## a-AlO0.33N0.78/GaN
r²SCAN results
remark: a learned potential made the glass
insulator density: 2.86 g/cm³
insulator's optical permittivity: 3.76

## a-SrO/GaN
r²SCAN results
remark: a learned potential made the glass
insulator density: 4.12 g/cm³
insulator's optical permittivity: 3.25

## a-Al0.7Pr0.3O1.5/GaN
r²SCAN results
remark: a learned potential made the glass
insulator density: 4.19 g/cm³
insulator's optical permittivity: 3.10

## a-Si0.6Nb0.4O1.6N0.4/GaN
r²SCAN results
remark: a learned potential made the glass
insulator density: 3.06 g/cm³
insulator's optical permittivity: 3.27

## a-Al0.6Nb0.4O1.9/GaN
r²SCAN results
remark: a learned potential made the glass
insulator density: 3.33 g/cm³
insulator's optical permittivity: 3.16

## a-Al0.6Ta0.4O1.9/4H-SiC
r²SCAN results
remark: a learned potential made the glass
insulator density: 4.99 g/cm³
insulator's optical permittivity: 3.12

## amorphous Nb0.6Al0.4O2.1 on 4H-SiC
r²SCAN results
remark: a learned potential made the glass
insulator density: 3.45 g/cm³
insulator's optical permittivity: 3.34